{"formula": "RuCu8", "sg": "C2/m, No. 12", "xc": "PBEsol", "volume [Å3/atom]": 11.6}
{"formula": "BaRh2F12", "sg": "P-1, No. 2", "case": "2D slab, layer count 1", "xc": "HSE06+D3(BJ)", "EA [eV]": 8.33}
{"formula": "Ge3SeTe2", "sg": "P3m1", "case": "(11-20) surface, 8.2 Å film", "xc": "HSE06", "ionisation energy [eV]": 5.16}
{"formula": "V2Ti2O7", "sg": "P-1", "case": "(010) surface, 5.0 Å film", "xc": "HSE06", "computed energy gap [eV]": 2.81}
{"formula": "CaMn2As2", "sg": "P-3m1", "case": "Si substituting for As, 1 in 12", "xc": "r2SCAN", "unit-cell edge length a [angstrom]": 4.200, "unit-cell parameter c [angstrom]": 7.008, "average distance from the dopant site to its 4 nearest neighbors [angstrom]": 2.504, "volumetric strain based on volume per atom [%]": -0.575}
{"formula": "KRbSn2O3", "sg": "R-3m, No. 166", "xc": "r2SCAN", "directionally averaged hole effective mass (harmonic mean) [m0]": 0.229}
{"formula": "Ba2Au6AgZn", "sg": "C2/m", "case": "(010) surface, 10.3 Å film", "xc": "HSE06", "remark": "doubtful: it includes the strain energy of another functional's geometry", "surface energy [J/m²]": 0.59}
{"formula": "RuPt5", "sg": "P4/mmm", "xc": "vdW-DF-C09", "density of states within about 0.2 eV of the Fermi energy [states/eV per atom]": 1.392}
{"formula": "PdSn2", "sg": "Fm-3m", "xc": "LDA", "remark": "doubtful", "density of states within about 0.4 eV of the Fermi energy [states/eV per atom]": 0.396}
{"formula": "MgCaO2", "sg": "Pmmn, No. 59", "xc": "PBEsol", "volume [Å3/atom]": 11.5}
{"formula": "MgCdSSe", "sg": "Cm, No. 8", "xc": "PET-OMAD-S (machine-learned potential)", "remark": "without LO-TO splitting", "highest optical phonon frequency at Γ [1/cm]": 325}
{"formula": "Ba2CaRuO6", "sg": "Fm-3m, No. 225", "case": "(110) surface, 8.8 Å thick", "xc": "PBEsol", "remark": "not the ground state", "magnetization M [μ_B/atom]": 0.20}
{"formula": "Sc2Zr3Zn2", "sg": "R3m, No. 160", "case": "neutral zinc vacancy (VZn) (next to 6 Sc, 3 Zn and 2 Zr), simulation box of 28 atoms", "xc": "r2SCAN", "mean outward displacement of first-shell atoms from the defect site [angstrom]": -0.054, "largest atomic shift in the host crystal [angstrom]": 0.180}
{"formula": "RuN2", "sg": "Pnnm", "case": "Cu substituting for Ru, 1 in 8", "xc": "r2SCAN", "substitution energy E_sub [eV]": 0.85}
{"formula": "SrZn2O3", "sg": "Immm", "case": "Ga substituting for Zn, 1 in 18", "xc": "HSE06", "remark": "doubtful: it includes the strain energy of another functional's geometry", "substitution energy E_sub [eV]": 0.59}
{"formula": "CaInCl3", "sg": "Cmcm", "case": "neutral H interstitial, 30-atom cell, from the pure elements", "xc": "r2SCAN", "remark": "doubtful: it includes the strain energy of another functional's geometry", "formation energy [eV]": 1.51}
{"formula": "Ni6SbTe2", "sg": "I4mm, No. 107", "case": "bromine replacing tellurium (BrTe) (8-fold site), 1-in-8 replacement", "xc": "N12", "density of states within about 0.4 eV of the Fermi energy [states/eV per atom]": 0.747}
{"formula": "SnGeS2", "sg": "P21/c, No. 14", "xc": "r2SCAN+rVV10", "unit-cell edge length a [angstrom]": 7.546, "unit cell dimension b [angstrom]": 4.453, "unit-cell parameter c [angstrom]": 10.88, "D_calc [g/cm3]": 4.644, "mean nearest-neighbor separation [angstrom]": 2.477, "conventional unit-cell parameter β [degrees]": 90.95}
{"formula": "Ca2Al3", "sg": "Fdd2, No. 43", "case": "(100) surface, 12.7 Å thick", "xc": "HSE06", "work function [eV]": 3.07}
{"formula": "Ga6AlSb7", "sg": "P1, No. 1", "case": "zinc replacing gallium (ZnGa) (site 5 of 6), 1-in-12 replacement", "xc": "LDA", "computed E_gap (HOMO-LUMO) [eV]": 0.000}
{"formula": "Sc3TaPt12", "sg": "P4/mmm", "case": "neutral O interstitial, 32-atom cell, from the pure elements", "xc": "r2SCAN+D3(BJ)", "formation energy [eV]": 1.08}
{"formula": "SnSiTe3", "sg": "P-31m", "xc": "r2SCAN+rVV10", "volume [Å3/atom]": 31.6}
{"formula": "Rh2O3(II)-type Fe2O3", "xc": "PBEsol", "density of states within about 0.4 eV of the Fermi energy [states/eV per atom]": 0.777, "spin polarization near the Fermi level [%]": -82.88, "largest atomic spin magnetic moment [μ_B]": 0.887, "expt.": "Fe2O3 (α, corundum, R-3c): ordered moment 5 μB (for Fe)"}
{"formula": "TlO3Cl", "sg": "R3m, No. 160", "case": "neutral chlorine-on-thallium antisite (ClTl), simulation box of 35 atoms", "xc": "r2SCAN", "remark": "doubtful", "largest atomic spin magnetic moment [μ_B]": 0.535}
{"formula": "AgAl3", "sg": "P4/nmm, No. 129", "case": "(100) surface, 7.2 Å thick", "xc": "r2SCAN", "mean nearest-neighbor separation [angstrom]": 2.749, "distance between the top and bottom atomic planes of the slab [angstrom]": 5.676, "shortest interatomic distance [angstrom]": 2.694}
{"formula": "Ca2MgNi2O6", "sg": "Amm2, No. 38", "xc": "r2SCAN", "magnetization M [μ_B/atom]": 0.18}
{"formula": "α-HfSb2", "case": "(010) surface, 11.2 Å thick", "xc": "PBEsol", "remark": "doubtful", "density of states within about 0.2 eV of the Fermi energy [states/eV per atom]": 0.483}
{"formula": "SrCoSeO6", "sg": "P312, No. 149", "case": "(11-20) surface, 7.3 Å thick", "xc": "PBEsol", "surface energy [J/m²]": 0.90}
{"formula": "CaZnSn", "case": "(001) surface slab, ca. 8 Å thick, in the ordered crystal's own setting, outermost Ca sites occupied by La", "xc": "WC", "computed energy gap [eV]": 0.00}
{"formula": "Mg4PbP2As2", "sg": "P4/mmm, No. 123", "case": "neutral lead vacancy (VPb), 36-atom supercell, elemental reference states", "xc": "r2SCAN", "formation energy [eV]": 2.47}
{"formula": "Y2GaSi2", "sg": "P4/mbm, No. 127", "case": "tin replacing gallium (SnGa), 1-in-6 replacement", "xc": "HISS", "density of states within about 0.4 eV of the Fermi energy [states/eV per atom]": 0.294}
{"formula": "Ni3AgIn2", "sg": "P-6m2, No. 187", "xc": "r2SCAN+rVV10+SOC", "density of states within about 0.4 eV of the Fermi energy [states/eV per atom]": 0.710}